Calculated properties

formula  space group  case  theory  remark  result
CuAu-I ordered GaInAs$_2$  -  complex of a Te dopant on an As site and a C dopant on an As site (TeAs–CAs), In and Ga in alternate (001) planes (the real alloy is mostly random), charge 0, atom: Ga with 1 C at 2.00 Å, 2 As at 2.51 Å and 1 Te at 2.85 Å, 2.0 Å from the defect  PBEsol ΔSCF on r²SCAN geometries  such values missed their lab check, which had only other elements; one k-point can split like atoms by about 0.3 eV  core-level Ga 2p binding-energy shift (relative to the perfect crystal) 0.07 eV
monoclinic ZrO$_2$  P2$_1$/c  Te dopant on an O site (TeO), charge +1, spin 1/2, on the O site with 3 Zr at a mean 2.09 Å, about C1 symmetry, nucleus: Te with 2 O at 2.40 to 2.64 Å and 4 Zr at 2.60 to 2.96 Å, part of the defect and with the most spin  DD-PBE0 on HSE06 geometries  this charge is never the stable one  net spin on the atom (in its Voronoi cell) 0.445 electrons
beta-Ga2O3  C2/m  Ca on Ga's site next to Mg on Ga's site, in its lowest form at each charge  HSEsol  not checked against measurements  lowest principal value of the elastic dipole (positive if it expands the crystal) (charge 0) 6.6 eV; middle principal value of the elastic dipole (positive if it expands the crystal) (charge 0) 21.0 eV; highest principal value of the elastic dipole (positive if it expands the crystal) (charge 0) 25.1 eV
cubic HfC  Fm$\bar{3}$m  Ga diffusion via vacancies, Hf sublattice, paired with V_Hf, rich limits at the elemental references or the onset of spontaneous vacancy formation, other compounds not considered  PBEsol on r²SCAN geometries  the same calculation in r2SCAN missed its lab check; a lower resting form isn't counted; a lower path may be missing; diffusion in real samples may be far faster  activation energy of diffusion with equilibrium vacancies (Hf-rich) 10.78 eV; activation energy of diffusion with equilibrium vacancies (C-rich) 9.57 eV
SiO$_2$ on Si(001) with 1.5% biaxial tension  -  Si atom (bonded to 2 O at 1.63 to 1.66 Å and 2 Si at 2.37 to 2.43 Å; 3.8 Å from the defect's centre; 2.1 Å into the Si from the interface) at a Si vacancy (charge 0; 2.1 Å into the Si from the interface) in a stack  PBEsol ΔSCF on HSE06 geometries  atoms' shifts narrowly missed their lab check; one small model of the interface; atoms move off their sites; the frozen core made Si's shifts 12% too large in test molecules  core-level Si 2p binding-energy shift (relative to the same atom without the defect) 0.82 eV; initial-state part of the Si 2p shift (relative to the same atom without the defect) 0.56 eV; final-state (screening) part of the Si 2p shift (relative to the same atom without the defect) 0.26 eV
cubic Y$_2$O$_3$  -  complex of a N dopant on an O site and an Al dopant on an Y site (NO–AlY), charge +2, spin 1/2, on the Y site with 6 O at a mean 2.28 Å, about C1 symmetry, nucleus: N with 1 O at 1.39 Å, 1 Al at 1.92 Å and 1 Y at 2.39 Å, part of the defect and with the most spin  r²SCAN on HSE06 geometries  in a test radical the isotropic part was over 25% off the all-electron value  isotropic ¹⁴N hyperfine coupling a 54.5 MHz; axial ¹⁴N hyperfine coupling b (A∥ = a + 2b) 39.5 MHz
wurtzite GaN  -  complex of a Ga monovacancy and a Mg dopant on a Ga site (VGa–MgGa), net magnetization 3 μB (q = -1), 2 μB (q = -2)  DD-r²SCAN  the spin is unsure; the pair isn't bound at some charges; such barriers missed their lab check, and real ones can be far lower  Marcus capture barrier (electron capture at charge -1) 0.60 eV
bare InP(111)A-(2×2)  -  reaction As2(g) → As2* (adsorption of a growth species), lateral cell area of 1.80 nm²  HSE06-D3(BJ)//r²SCAN+rVV10  not checked against measurements  adsorption energy (negative if bound) -1.85 eV
amorphous In-Zn-O with In:Zn = 1:2  -  Zn atom (neighbours O at 1.92, 1.94 and 1.97 Å; nearest metal Zn at 2.75 Å; 1.89 Å from the defect) at an O vacancy with one H 2.7 Å away (charge 0; as H on metal; the missing O was bonded to 1 In and 3 Zn; the metals nearest to the vacant site are Zn at 1.8 Å, Zn at 1.9 Å, Zn at 1.9 Å, In at 2.6 Å and In at 2.9 Å)  LAK on r²SCAN geometries  a learned potential made the glass; it may ionize in a larger cell; this form is never the stable one in HSE06  net s spin on the atom (in its PAW sphere) 0.026 electrons; net p spin on the atom (in its PAW sphere) 0.043 electrons; net d spin on the atom (in its PAW sphere) 0.014 electrons
Sc in bcc Mo (at the Σ13 (431)[$\bar{1}$11] STGB)  -  replacing Mo, 3.95 solute atoms per nm²  PBEsol + Landauer transport  the same calculation in r2SCAN missed its lab check on pure metals' clean boundaries; may not be converged  specific resistance added to the clean boundary's 0.085 fΩ m²; specific resistance 0.855 fΩ m²; mean electron reflection probability 51.2 %; Landauer conductance per area 0.5980 ×10¹⁵ S/m²
c-BN  -  complex of a B monovacancy and a C dopant on a N site (VB–CN), charge 0, spin 1, about C3v symmetry, nucleus: N with 3 B at 1.53 Å, with the most spin, mean of 3 alike  DD-PBE0 on HSE06 geometries  -  isotropic ¹⁴N hyperfine coupling a 24.6 MHz; axial ¹⁴N hyperfine coupling b (A∥ = a + 2b) 15.0 MHz; quadrupole coupling eQVzz/h of ¹⁴N 2.18 MHz; net spin on the atom (in its Voronoi cell) 0.560 electrons
an O vacancy with added N near the interface of amorphous Al2O3 on amorphous InGaZnO4  -  1.2 Å into the amorphous Al2O3 from interface 1  HSE06 hybrid DFT  one site in one model; the passivant doesn't stay bonded at the defect  net spin moment (charge state +5) 0.00 μB; length of the N atom's shortest bond, to O (charge state +5) 1.088 Å; intrinsic atomic orbital (IAO) charge of the N atom (charge state +5) 0.46 e
SiH$_3$CH$_3$(ads) → SiH$_2$CH$_3$(ads) + H(ads) on TiSi$_2$(111) (C54 phase, Si termination, Ti precoverage 17.6 nm⁻²)  -  lateral cell area: 1.36 nm²  RPBE//rev-vdW-DF2  the program warned about an electronic state; an adsorbed state may be short-lived  reverse activation barrier from the separately adsorbed products 0.73 eV
amorphous In-Ga-Zn-O (In:Ga:Zn = 5:1:6)  -  In atom (neighbours O at 2.12, 2.15, 2.15, 2.18 and 2.34 Å; nearest metal Zn at 2.99 Å), defect-free, melt-quenched sample 6  HSE06 ΔSCF on r²SCAN geometries  not checked against measurements; a learned potential made the glass  core-level In 3d binding-energy shift (relative to its element's mean in the defect-free film) -0.04 eV
amorphous In-Ga-Zn-O (In:Ga:Zn = 3:1:1)  -  O atom (bonded to 2 In and 1 Ga; 3.96 Å from the defect) at an O vacancy holding one H (charge -1; as H on metal; the missing O was bonded to 3 In and 1 Zn; nearest metals In at 2.0 Å, Zn at 2.2 Å, In at 2.3 Å, In at 2.3 Å and Ga at 3.0 Å)  r2SCAN meta-GGA  not checked against measurements; a learned potential made the glass; it may ionize in a larger cell; metals trap two of the electrons, and in HSE06 such forms are almost never as stable as charge +1; includes a lasting rearrangement of the glass; without the cell's charged background, about 0.2 eV higher per unit of positive charge; with the core hole its sign may differ  initial-state O 1s binding-energy shift (relative to its element's mean in the defect-free film) 0.07 eV; initial-state O 1s binding-energy shift (relative to the same atom without the defect) 0.11 eV
hexagonal La$_2$O$_3$  P$\bar{3}$m1  complex of a La monovacancy and a Si dopant on a La site (VLa–SiLa), charge -2, C1 but nearly Cs symmetry, local vibrational mode: the highest of 5, mainly a stretch of O-Si  r2SCAN meta-GGA  -  share of the mode's kinetic energy (on the defect's Si) 0.47; share of the mode's kinetic energy (on an O 1.64 Å from the defect's Si) 0.37; share of the mode's kinetic energy (on an O 1.65 Å from the defect's Si) 0.11; angle of the motion from the c axis (for the defect's Si) 53 degrees
amorphous In-Ga-Zn-O (In:Ga:Zn = 1:3:2)  -  O atom (neighbours Ga at 1.80 Å (which has 5 O), Zn at 2.00 Å (5 O), In at 2.12 Å (5 O); 3.04 Å from the defect) at an O vacancy (charge +2; the missing O was bonded to 2 Ga and 1 Zn; nearest metals Ga at 1.9 Å, Zn at 2.1 Å, Ga at 2.6 Å, Ga at 3.2 Å and Zn at 3.3 Å), 1 eV broadening applied, energy calibrant: measured ZnO peak  r²SCAN with half a core hole  such values missed their lab check; a learned potential made the glass  onset of the O K-edge absorption (where the cross-section reaches 0.25 Mb) 531.46 eV; centroid of the O K-edge absorption (over 528 to 548 eV) 538.64 eV; peak energy of the O K-edge absorption (1st of 2 peaks) 535.5 eV; peak energy of the O K-edge absorption (2nd of 2 peaks) 539.6 eV
gaseous CuH(dmap)  -  name: (1-dimethylamino-2-propoxo)hydridocopper  G0W0@ωB97X-D3(BJ)//ωB97X-D3(BJ)  not checked against measurements  binding energy of occupied level 13 (counted from the highest, with levels of like energy grouped) 12.3 eV; binding energy of occupied level 14 (counted from the highest, with levels of like energy grouped) 12.3 eV; binding energy of occupied level 15 (counted from the highest, with levels of like energy grouped) 12.5 eV; binding energy of occupied level 16 (counted from the highest, with levels of like energy grouped) 12.6 eV; binding energy of occupied level 17 (counted from the highest, with levels of like energy grouped) 12.6 eV; binding energy of occupied level 18 (counted from the highest, with levels of like energy grouped) 12.8 eV
ferroelectric Pca2_1 ZrO$_2$(001) film sandwiched between Ti-terminated TiN(111) electrodes under short-circuit conditions  -  8 cation planes thick, rock-salt TiN strained to fit the film, abrupt single-domain model, polarization counted from cubic fluorite, with 1/2 O added for each outermost cation at its top interface, at the bottom electrode  PBEsol on r²SCAN+rVV10 geometries  the same calculation in r2SCAN+rVV10 missed its lab check; a band edge is near the Fermi level in r2SCAN+rVV10, so carriers may spill into the film; electrons in the film probably pin an interface's barrier; includes any change in the interface's bonding  change in the electron barrier on polarization switching (pointing away from the electrode minus toward it) 0.53 eV
amorphous In-Ga-Zn-O (In:Ga:Zn = 3:2:1)  -  In atom (with a share of the trapped electrons; neighbours O at 2.21, 2.26, 2.34 and 2.54 Å; nearest metal Ga at 3.19 Å; 1.75 Å from the defect) at an O vacancy (charge 0; the missing O was bonded to 1 In, 1 Ga and 1 Zn; nearest metals In at 1.8 Å, Ga at 2.5 Å, Zn at 2.6 Å, Zn at 2.7 Å and In at 3.3 Å)  HSE06 on r²SCAN geometries  such values missed their lab check, which had only other elements; a learned potential made the glass; it may ionize in a larger cell  quadrupole coupling C_Q of ¹¹⁵In -256 MHz; field-gradient asymmetry η 0.43
4H-SiC(0001) with one OH on each top Si atom  -  reaction O-H* + Ti(NMe2)4 → O-Ti(NMe2)3* + HNMe2 (first ligand exchange), lateral cell area of 0.98 nm²  ωB97M-V//r²SCAN+rVV10  not checked against measurements; includes a rearrangement after desorption; on the hexagonally stacked one of this polytype's two terraces  desorption energy of the gaseous product -0.29 eV
Si on Hf's site near the interface of monoclinic HfO2(001) on amorphous SiO2  -  5.8 Å into the monoclinic HfO$_2$ layer from interface 1, 7-fold coordinated by O  HISS  one site in one model; includes a wider rearrangement of the stack; involves a charge at which the stack's own anions bond to each other; the same calculation in HSE06 missed its lab check  transition level above valence band of monoclinic HfO2 (+2/0) 1.60 eV
the first transition state in the aqueous cleavage of the Si-O bond of SiH2(GeH3)-OH (a cluster model of SiGe) by HF with H3O⁺  -  3 further explicit waters, etchant at 1 mol/L, its parts already together, associative path; at this point: Si-F forms and 3 H transfers  ωB97M-V/SMD//B3LYP-D4  -  Si-O Wiberg bond order (bond to the leaving group) 0.55; intrinsic atomic orbital charge on the central Si 0.88 e; intrinsic atomic orbital charge on the leaving O -0.82 e; Si-F Wiberg bond order (forming bond) 0.20
amorphous In-Zn-O with In:Zn = 2:1  -  O atom (bonded to 4 In; 3.17 Å from the defect) at an O vacancy (charge 0; the missing O was bonded to 3 In; nearest metals In at 1.6 Å, In at 2.0 Å, In at 2.1 Å, Zn at 3.6 Å and Zn at 3.6 Å)  LAK on r²SCAN geometries  such values missed their lab check; a learned potential made the glass; the sign means little, as η is near 1  quadrupole coupling C_Q of ¹⁷O 1.70 MHz